Calculated properties

r2SCAN-D4/SMD//B3LYP-D4 with 12 explicit outer waters gives the reaction [YF(H2O)7]²⁺ ⇌ [YF(OH)(H2O)6]⁺ + H⁺ in aqueous solution (remark: the same calculation in ωB97M-V/SMD missed its lab check; the method's mean absolute error on like measurements is 2.6 log units) a pKa at 25 °C of 4.7.